DFT results

Li3NbS2Te2 (Cmm2), neutral antisite S on the Te sublattice, 32-atom cell, from the pure elements by DFT (PBEsol) => formation energy -1.17 eV
aluminium orthophosphate (AlPO4) (I-4) by DFT (PBE) => electron band mass 0.55 m₀
Ba2ZnMoO6 (Fm-3m), (110) surface, 5.8 Å film by DFT (PBE) => avg. NN distance rNN 2.065 Å, film thickness measured between the outermost atomic centers 5.307 Å, shortest interatomic distance 1.771 Å
ordered ScAs0.25P0.75 (Pm-3m) by DFT (r2SCAN) => D_calc 3.739 g/cm³, avg. NN distance rNN 2.682 Å, length of lattice vector a 5.365 Å, average bond length from As to its 6 closest atoms 2.682 Å, average bond length from P to its 6 closest atoms 2.682 Å
strontium copper arsenide SrCu2As2 (I4/mmm), (101)-oriented surface, 11.6 Å film by DFT (r2SCAN) => E_vac − EF 4.79 eV
NaLiNb2O6 (R3), Ta substituting for Nb (site 1 of 2), 1 in 8 by DFT (PBE) => length of lattice vector a 5.392 Å, c lattice constant 13.98 Å, ⟨dNN⟩ (dopant site, 3-fold coordination) 1.917 Å, relative change in volume per atom -0.174 %
Pt2Ni6GeSi7 (Pm) by DFT (PBE) => D(E) averaged from about 0.4 eV below to about 0.4 eV above EF 0.307 states/eV per atom
titanium nickel aluminum antimonide Ti2Ni2AlSb (R3m), neutral antisite Ni on the Ti sublattice (site 2 of 2), 24-atom cell by DFT (PBEsol) (remark: doubtful: the moment doesn't fit the electron count, so bands are partly filled on this k-mesh) => net spin magnetization integrated over the cell 1.753 μ_B, maximum spin magnetic moment on a single atom 0.520 μ_B
ordered Si0.625Ge0.375 (P1), neutral missing Ge atom (site 3 of 3), 32-atom cell by DFT (PBEsol) => mean radial displacement of the defect's first coordination shell (positive outward) -0.579 Å, max. displacement of host atoms 1.984 Å
YSc2In2N5 (Imm2), (010) surface, 4.7 Å film by PET-OMAD-S+D3(BJ) (machine-learned potential) => E_surf 1.47 J/m^2
VRuN (I-4m2), (100) surface, 6.1 Å film by DFT (r2SCAN) => E_vac − EF 4.18 eV
ordered W0.5Mo0.5Se2 (Pmma), two-dimensional (2D) nanosheet, 2 layers by PBE+D3(BJ) => avg. NN distance rNN 2.533 Å, thickness between the outermost atoms 9.761 Å, mean interlayer distance 6.397 Å
SnSi2Ge3 (Imm2), (010) surface, 12.1 Å film, hydrogen-capped by LAK => CBM depth below vacuum 3.21 eV
intermetallic Li3ZnSn (R3m) by DFT (PBEsol) => D(E) averaged from about 0.2 eV below to about 0.2 eV above EF 0.201 states/eV per atom
ZrMoTe4 (P21/m), Ta substituting for Zr, 25% Ta by rVV10 => D(E) averaged from about 0.4 eV below to about 0.4 eV above EF 0.449 states/eV per atom
ordered In0.5Ga0.5Se (P-6m2), Pb dopant on an In site, 1 in 8 by DFT (PBEsol) (remark: doubtful: it includes the strain energy of another functional's geometry) => energy of substitution 1.31 eV
Sn3PtSe7S (Cm) by WC (remark: doubtful: it includes the strain energy of another functional's geometry) => energy of mixing ΔE_mix (reference states: Sn3PtS8 and Sn3PtSe8, both in space group R-3m) 2.194 meV/atom
Nb2Mo2SSe7 (P3m1), neutral antisite Mo on the Se sublattice (site 1 of 7), 36-atom cell by GFN1-xTB (tight binding) (remark: doubtful: it relaxed to a cell whose proportions differ from the given one's by over 8%) => D(E) averaged from about 0.4 eV below to about 0.4 eV above EF 0.650 states/eV per atom
K8Ag2Au2BiSb3 (Cm) by PET-OMat-S+D3(BJ) (machine-learned potential) => Hill shear modulus 10.35 GPa, Hill-averaged Young's modulus 26.38 GPa, highest Γ-point phonon frequency of the simulation cell 184.1 cm⁻¹, energy of mixing ΔE_mix (reference states: K4AgAuSb2 and K4AgAuBi2, both in space group C2/m) 0.819 meV/atom
TaMoS2Te2 (P-6m2) by PBE+D3(BJ) => D(E) averaged from about 0.4 eV below to about 0.4 eV above EF 0.521 states/eV per atom
palladium nickel silicide PdNiSi2 (Pmn21) by DFT (PBEsol) => D(E) averaged from about 0.2 eV below to about 0.2 eV above EF 0.290 states/eV per atom, Hill shear modulus 70.36 GPa, Hill-averaged Young's modulus 186.3 GPa
HfZrPtS6, neutral Hf-on-Pt antisite in a sheet, 36-atom cell by HSE06@PBE => ionization potential 6.82 eV
Cd2V2O7 (C2/m), (110) surface, 16.6 Å film by DFT (PBE) => E_surf 0.35 J/m^2
ordered Ga0.8Al0.2As (010) surface (Cm), 6.0 Å film by DFT-LDA => CBM depth below vacuum 5.13 eV